## Ca<sub>3</sub>Si<sub>2</sub>Te<sub>6</sub> (space group P-31c, trigonal)
hybrid DFT (HSE06) results
calculated least direct gap: 2.46 eV
calculated band gap with spin-orbit coupling: 2.17 eV

## BaScTi<sub>5</sub>O<sub>3</sub>N<sub>5</sub> (space group I4/mmm, tetragonal)
DFT (r2SCAN) results
density: 5.23 g/cm³
cohesive energy: 6.58 eV/atom
states at Fermi level: 0.302 per eV per atom

## RaPdSi (space group Pnma, orthorhombic)
DFT (r2SCAN) results
formation energy: -0.6 eV per atom

## Ti7Sn8SbF48 (space group P4/mmm)
DFT (r2SCAN) results
volume: 20 Å³ per atom

## LiCu<sub>6</sub>O<sub>8</sub> (space group P-1, triclinic)
DFT (r2SCAN) results
formation energy: -0.8 eV per atom

## CsNO3 (space group R3m)
r2SCAN+rVV10 results
calculated least direct gap: 3.75 eV

## Cu3Be2B3Te8 (space group Pc)
hybrid DFT (HSE06) results
calculated band gap: 1.7 eV

## Ge3Ir2Te3 (space group R-3)
r2SCAN+rVV10 results
shear modulus: 71 GPa
Young's modulus: 176 GPa